At the r²SCAN+rVV10 level, BuOH adsorbed on bare θ-TaN(0001), ending in Ta (coverage 1.12 per nm², intact) (remark: the surface is metastable, as it has a lower form; at best metastable, as a reacted form is lower in r2SCAN+rVV10) shows a shortest bond from adsorbate O to surface Ta of 2.18 Å, a largest change in C-O bond length on adsorption of 0.031 Å, a largest change in O-H bond length on adsorption of 0.011 Å and a largest change in C-H bond length on adsorption of 0.010 Å. According to vdW-DF2, AlMe2(OiPr) adsorbed on bare Ta(110) (coverage 0.81 per nm², intact) (remark: at best metastable, as a reacted form is lower in r2SCAN+rVV10) has a shortest bond from adsorbate O to surface Ta of 2.11 Å. According to r²SCAN+rVV10, oxygen adatom on the clean TaC (100) surface (coverage 0.78 per nm²) (remark: a bond of the surface opens) has a shortest bond from adsorbate O to surface Ta of 1.73 Å.